Relaxed structures from a DFT study of Mg on Si's site next to interstitial O in SiC (P63mc); 4H polytype, on the quasi-cubic site of Si

They can include metastable forms, forms that only their symmetry keeps from distorting, and reference structures, such as a clean host or a free molecule. Many lattices were held, and may come from another functional. Learned potentials proposed many of the starting structures, and made any amorphous part.

A supercell with the defect (80 C, 1 Mg, 1 O and 79 Si atoms, charge -1, net moment 1 μB), relaxed in HSE06:
161
Lattice="-6.1558 10.6622 0 7.6948 -2.6655 -10.0772 -12.3116 -5.3311 0" pbc="T T T"
Si 0.014 -0.012 -10.072
Si 1.539 2.668 -10.074
Si -4.732 2.555 -9.954
Mg -3.072 5.507 -10.049
Si -1.427 2.569 -9.946
C -6.158 -5.33 -8.196
C -3.08 -5.334 -8.197
C -7.7 -2.669 -8.196
C -4.617 -2.659 -8.201
C -1.53 -2.667 -8.198
C 1.547 -2.678 -8.195
C 4.616 -2.674 -8.196
C -9.234 -0.003 -8.184
C -6.173 -0.005 -8.195
C -3.069 0.004 -8.195
C 0.013 -0.008 -8.178
C 3.077 -0.006 -8.193
C -10.776 2.662 -8.193
C -7.702 2.661 -8.188
C 1.541 2.662 -8.18
C -6.15 5.324 -8.197
C -0.002 5.327 -8.185
C -4.656 2.628 -8.1
C -1.497 2.632 -8.093
C -3.074 5.301 -7.991
Si -4.62 -6.224 -7.575
Si -6.16 -3.553 -7.579
Si -3.072 -3.553 -7.584
Si 0.011 -3.564 -7.569
Si -7.702 -0.896 -7.558
Si -4.62 -0.872 -7.588
Si -1.532 -0.893 -7.562
Si 1.545 -0.909 -7.56
Si 4.612 -0.902 -7.575
Si -9.242 1.776 -7.559
Si 3.077 1.769 -7.562
Si -7.688 4.443 -7.575
Si 1.533 4.443 -7.557
Si -0.008 7.102 -7.562
Si -6.187 1.76 -7.518
Si -3.077 1.768 -7.526
Si 0.027 1.754 -7.507
Si -4.613 4.439 -7.523
Si -1.541 4.44 -7.518
Si -3.075 7.08 -7.538
C -7.704 -6.223 -5.68
C -9.236 -3.559 -5.669
C -6.157 -3.546 -5.693
C -3.078 -3.545 -5.696
C -10.77 -0.89 -5.657
C -7.698 -0.891 -5.665
C -1.539 -0.886 -5.666
C 1.538 -0.893 -5.659
C -4.619 -0.84 -5.717
C -12.314 1.777 -5.658
C -9.24 1.779 -5.66
C -10.776 4.442 -5.681
C -7.693 4.442 -5.679
C -6.152 7.105 -5.67
C -6.179 1.78 -5.642
C -3.077 1.79 -5.645
C 0.015 1.765 -5.626
C -4.64 4.434 -5.626
C -1.516 4.434 -5.621
C -3.077 7.124 -5.637
Si -6.171 -5.334 -5.089
Si -7.698 -2.669 -5.05
Si -1.533 -2.668 -5.053
Si -4.616 -2.604 -5.133
Si -9.223 5.332 -5.09
Si -10.765 -2.666 -5.027
Si -12.305 0.001 -5.026
Si -9.233 0 -5.036
Si -6.161 0.012 -5.045
Si -3.077 0.017 -5.048
Si 0.004 -0.009 -5.026
Si 3.076 -0.002 -5.042
Si -13.852 2.668 -5.035
Si -10.777 2.668 -5.041
Si -7.705 2.673 -5.033
Si -4.628 2.668 -5.023
Si -1.528 2.668 -5.019
Si -6.161 5.333 -5.03
Si -3.078 5.33 -5.048
Si -4.615 7.996 -5.032
C -4.616 -2.558 -3.299
C -7.701 -2.672 -3.172
C -6.159 0.028 -3.175
C -3.075 0.029 -3.175
C -12.312 5.334 -3.196
C -9.237 5.34 -3.195
C -7.688 7.993 -3.173
C -9.228 -5.331 -3.149
C -10.77 -2.663 -3.143
C -12.304 0.009 -3.139
C -9.23 0.004 -3.146
C 0 -0.005 -3.139
C -13.844 2.674 -3.145
C -10.771 2.674 -3.143
C -7.704 2.685 -3.148
C -4.621 2.672 -3.139
C -1.535 2.672 -3.137
C -6.17 5.34 -3.139
C -3.08 5.335 -3.148
C -4.619 7.998 -3.144
Si -10.774 6.317 -2.868
Si -10.77 -4.443 -2.518
Si -7.682 -4.436 -2.524
Si -12.309 -1.771 -2.515
Si -9.228 -1.778 -2.513
Si -6.178 -1.743 -2.538
Si -3.051 -1.741 -2.539
Si -13.852 0.891 -2.521
Si -10.766 0.894 -2.514
Si -7.69 0.903 -2.518
Si -4.616 0.893 -2.523
Si -1.538 0.897 -2.513
Si -15.389 3.554 -2.52
Si -12.306 3.563 -2.517
Si -9.238 3.573 -2.516
Si -6.159 3.563 -2.515
Si -3.079 3.559 -2.518
Si -7.711 6.232 -2.519
Si -4.62 6.222 -2.519
Si -6.158 8.881 -2.509
O -10.776 6.745 -1.293
C -6.334 -1.666 -0.723
C -2.889 -1.656 -0.721
C -10.77 -4.443 -0.624
C -12.314 -1.764 -0.624
C -9.266 -1.786 -0.621
C -13.862 0.871 -0.626
C -10.768 0.89 -0.623
C -7.703 0.918 -0.624
C -4.614 0.89 -0.63
C -1.514 0.932 -0.621
C -12.337 3.503 -0.617
C -9.208 3.525 -0.616
C -15.383 3.552 -0.625
C -6.153 3.56 -0.619
C -3.083 3.554 -0.623
C -13.837 6.211 -0.62
C -7.709 6.22 -0.613
C -4.618 6.221 -0.621
C -6.12 8.876 -0.617
C -10.776 5.856 -0.276
Si -10.786 -2.665 -0.009
Si -13.846 -2.649 -0.008
Si -7.69 -2.641 -0.024
Si -12.31 0.003 -0.011
Si -9.226 -0.004 -0.011
Si -6.178 -0.001 -0.028
Si -3.045 0.008 -0.029
Si -0.002 -0.004 -0.009
Si -13.872 2.635 -0.006
Si -16.919 2.665 0.001
Si -10.765 2.658 -0.002
Si -4.618 2.656 -0.008
Si -15.393 5.329 -0.004
Si -3.088 5.321 -0.006
Si -7.697 8.026 -0.015
